DFT results

Compound & Symmetry & System & Method & Result & experiment \\
\hline
PbS (lead sulfide) & P6₃mc, hexagonal & (10-10) slab, t_film = 7.1 Å & HSE06 & valence band maximum below the vacuum level 5.41 eV & PbS (Fm-3m): ionisation energy 5 eV (photoemission threshold) \\
Zr₂S₃Se & P3m1, trigonal & neutral selenium-on-sulfur antisite (Se_S) (site 1 of 3), 24-atom supercell & PBE+D3(BJ) & mean radial shift ⟨Δr⟩ of the defect's first neighbours (negative if inward) 0.029 Å; max. displacement of host atoms 0.037 Å & - \\